When CaB2SiO6 [R-3] is calculated with DFT (PBEsol), the static dielectric constant κ is 9. When MgCd3S3Se [Cm] is calculated with r2SCAN meta-GGA, the static dielectric constant κ is 8. When orthorhombic Ca2O4Pd [Cmmm] is calculated with DFT (PBEsol), the static dielectric constant κ is 11. We ran DFT (PBEsol) on Li3PSe4 [I-42m] and found that its static dielectric constant κ is 8. We ran r2SCAN meta-GGA on monoclinic Be2Br5ClCs2 [Cm] and found that its static dielectric constant κ is 6. We ran DFT (PBEsol) on orthorhombic Al3GaInP5 [Imm2] ((001) in-plane biaxial strain of +0.5%) and found that its static dielectric constant κ is 12. We ran DFT (PBEsol) on trigonal Br6GaPbTl [P3] and found that its static dielectric constant κ is 15. When cubic Cl6Fr2GaTl [Fm-3m] is calculated with DFT (PBEsol), the static dielectric constant κ is 13. We ran DFT (PBEsol) on cubic BrIn [Fm-3m] (remark: doubtful) and found that its static dielectric constant κ is 28. As measured, BrIn (Cmcm) has a static permittivity of 34.7. When 2H delafossite AgAlO2 ((11-20) in-plane biaxial strain of +0.75%) is calculated with r2SCAN meta-GGA, the static dielectric constant κ is 10. We ran DFT (PBEsol) on Ga4AlBN6 [R3] (-2% uniaxial strain along [0001]) and found that its static dielectric constant κ is 10. When AgBC4N4 [P-43m] is calculated with DFT (PBEsol), the static dielectric constant κ is 3. When orthorhombic Na2PdSe2 [Cmc21] is calculated with r2SCAN meta-GGA, the static dielectric constant κ is 12. When monoclinic Br4LiNaSr [Cm] is calculated with r²SCAN+D3(BJ)-ATM, the static dielectric constant κ is 7. When trigonal AgF6GaSn [P3] ((0001) in-plane biaxial strain of -3%) is calculated with r2SCAN meta-GGA, the static dielectric constant κ is 30. We ran DFT (PBEsol) on monoclinic Al2Na2OSe3 [C2] and found that its static dielectric constant κ is 11. We ran DFT (PBEsol) on Ca3AlGa2Si2NbO14 [C2] (-0.5% uniaxial strain along [100]) and found that its static dielectric constant κ is 27. When ScBi2SbS6 [P1] (+2.4% uniaxial strain along [001], other dimensions held) is calculated with r2SCAN meta-GGA, the static dielectric constant κ is 29. We ran DFT (PBEsol) on tetragonal Br2Cl4HfRb2 [I4/mmm] and found that its static dielectric constant κ is 10. When tetragonal K2Li2SeTe [P4mm] is calculated with r2SCAN meta-GGA, the static dielectric constant κ is 8. When trigonal F6GeLiRb [P312] (+1.2% [0001]/[1-100] shear strain) is calculated with r2SCAN meta-GGA, the static dielectric constant κ is 5. We ran DFT (PBEsol) on rhombohedral BiCa3H3P2Zn3 [R3] and found that its static dielectric constant κ is 21. When rhombohedral Cd5Te6Zn [R3] is calculated with DFT (PBEsol) (remark: doubtful), the static dielectric constant κ is 11. When monoclinic N6Zn [C2] (uniaxial [100] strain of +3%, laterally clamped) is calculated with DFT (PBEsol), the static dielectric constant κ is 5. We ran DFT (PBEsol) on monoclinic Al2InN6Sc2Y [Cm] (+1.5% [001]/[010] shear strain) and found that its static dielectric constant κ is 43. We ran r2SCAN meta-GGA on tetragonal AlBO4Zn [I-4] ((001) in-plane biaxial strain of -1.6%) and found that its static dielectric constant κ is 7. We ran DFT (PBEsol) on monoclinic F6In2Zr [C2/m] (uniaxial strain ε = -2% along [100]) and found that its static dielectric constant κ is 24. We ran DFT (PBEsol) on rhombohedral As2BeK3Rb [R3m] (remark: doubtful) and found that its static dielectric constant κ is 9. We ran DFT (PBEsol) on rock-salt CaO [Fm-3m] (at 8 GPa) and found that its static dielectric constant κ is 13. In the lab, CaO (NaCl type, Fm-3m) at ambient pressure shows a static permittivity of 12. When triclinic AuO6Sc3 [P-1] is calculated with r2SCAN meta-GGA, the static dielectric constant κ is 18. We ran DFT (PBEsol) on tetragonal S4SnTi [I-4] (remark: doubtful) and found that its static dielectric constant κ is 12. When monoclinic Ca4O5Sr [C2/m] ((001) in-plane biaxial strain of +0.8%) is calculated with r2SCAN meta-GGA, the static dielectric constant κ is 16.